Cd3Zn2S4Se (R3m) (-0.5% uniaxial strain along [11-20]) was studied in MACE-MPA-0 (machine-learned potential), where its energy relative to the unstrained structure equals 0.096 meV per atom and its uniaxial stress (tension positive) equals -0.252 GPa. Ca4AsP11 (P1) (+2% biaxial strain in the (100) plane, other dimensions held) was studied in PBEsol, where its energy relative to the unstrained structure equals 4.666 meV per atom and its half-trace of the in-plane stress tensor (compression negative) equals 1.696 GPa. Within r²SCAN+D3(BJ), bismuth oxyselenide (Bi2O2Se) (I4/mmm) (-0.5% uniaxial strain along [100]) is found to have an energy relative to the unstrained structure of 0.192 meV per atom and a uniaxial stress (tension positive) of -0.666 GPa. Si5C (P3m1) (-1.6% biaxial strain in the (0001) plane) was studied in MACE-MPA-0 (machine-learned potential), where its energy relative to the unstrained structure equals 3.573 meV per atom and its half-trace of the in-plane stress tensor (compression negative) equals -2.064 GPa. RbLiZnS2 (C2/c) (+4.5% biaxial strain in the (100) plane) was studied in PET-MAD-S 1.6 (machine-learned potential), where its energy relative to the unstrained structure equals 14.90 meV per atom and its half-trace of the in-plane stress tensor (compression negative) equals 2.314 GPa. Within PET-MAD-S 1.6 (machine-learned potential), Ta2Nb2CN (P3m1) (-2% biaxial strain in the (0001) plane) is found to have an energy relative to the unstrained structure of 13.52 meV per atom and a half-trace of the in-plane stress tensor (compression negative) of -7.965 GPa. Bi2OS2 (P4/nmm) (+6.75% shear strain between [001] and [100]) was studied in r²SCAN+D3(BJ)+SOC, where its energy relative to the unstrained structure equals 3.899 meV per atom and its shear stress equals 0.898 GPa. Within r²SCAN+SOC, FrLuSe2 (R-3m) (-0.8% biaxial strain in the (10-10) plane) is found to have an energy relative to the unstrained structure of 1.104 meV per atom and a half-trace of the in-plane stress tensor (compression negative) of -0.699 GPa. Li2PbGeS3Se (Cm) (-1% biaxial strain in the (010) plane) was studied in PET-MAD-S 1.6 (machine-learned potential), where its energy relative to the unstrained structure equals 1.073 meV per atom and its half-trace of the in-plane stress tensor (compression negative) equals -0.755 GPa. Within r2SCAN, Cd3ZnSe3Te (Cm) (+1.5% uniaxial strain along [100], other dimensions held) is found to have an energy relative to the unstrained structure of 1.560 meV per atom and a uniaxial stress (tension positive) of 1.149 GPa. Within MEAM (force field), D022 VPt3 (I4/mmm) (+2% biaxial strain in the (100) plane) is found to have an energy relative to the unstrained structure of 11.88 meV per atom and a half-trace of the in-plane stress tensor (compression negative) of 6.915 GPa. Within SevenNet-0 (machine-learned potential), WPt5 (P-62m) (+1% uniaxial strain along [1-100]) is found to have an energy relative to the unstrained structure of 0.804 meV per atom and a uniaxial stress (tension positive) of 1.577 GPa. Pd2CuSn (I4/mmm) (-3% biaxial strain in the (010) plane) was studied in PBEsol (remark: doubtful), where its energy relative to the unstrained structure equals 12.23 meV per atom. Within r2SCAN, In2Al2P3As (P-4m2) (-1.5% uniaxial strain along [110]) is found to have an energy relative to the unstrained structure of 1.200 meV per atom and a uniaxial stress (tension positive) of -1.066 GPa. Within PET-OMAD-S (machine-learned potential), CdIn2SiO6 (R3) (+1.5% biaxial strain in the (0001) plane) is found to have an energy relative to the unstrained structure of 5.424 meV per atom and a half-trace of the in-plane stress tensor (compression negative) of 5.248 GPa. Zr6Al2GaC3 (C2/m) (-3% biaxial strain in the (001) plane) was studied in PET-OMAD-S (machine-learned potential), where its energy relative to the unstrained structure equals 25.62 meV per atom and its half-trace of the in-plane stress tensor (compression negative) equals -8.487 GPa. Within PBEsol, GeSiC (P3m1) (-3% uniaxial strain along [0001]) (remark: doubtful) is found to have an energy relative to the unstrained structure of 9.070 meV per atom. Within MS-PBEl, Ba4SrTe5 (R-3m) (+2.4% uniaxial strain along [0001]) is found to have an energy relative to the unstrained structure of 2.526 meV per atom and a uniaxial stress (tension positive) of 0.812 GPa. InGa3Te2S2 (P3m1) (+1.12% shear strain between [1-100] and [11-20]) was studied in LDA, where its energy relative to the unstrained structure equals 0.217 meV per atom and its shear stress equals 0.277 GPa. Within rev-vdW-DF2, silicon carbide (SiC) (P-6m2) (-1% uniaxial strain along [11-20]) is found to have an energy relative to the unstrained structure of 2.044 meV per atom and a uniaxial stress (tension positive) of -4.730 GPa. PdCoO2 delafossite (+1.5% uniaxial strain along [0001]) was studied in PET-OMat-S (machine-learned potential), where its energy relative to the unstrained structure equals 3.294 meV per atom and its uniaxial stress (tension positive) equals 6.691 GPa. phosphonium bromide (PH4Br) (P4/nmm) (+4.5% shear strain between [100] and [001]) was studied in MACE-MPA-0+D3(BJ) (machine-learned potential), where its energy relative to the unstrained structure equals 1.583 meV per atom and its shear stress equals 0.836 GPa. Within PBEsol, RbNaTeCl6 (P312) (-2.4% uniaxial strain along [1-100]) is found to have an energy relative to the unstrained structure of 0.515 meV per atom and a uniaxial stress (tension positive) of -0.200 GPa. KNaTeBr6 (P312) (+1% uniaxial strain along [11-20]) was studied in LDA, where its energy relative to the unstrained structure equals 0.050 meV per atom and its uniaxial stress (tension positive) equals 0.054 GPa.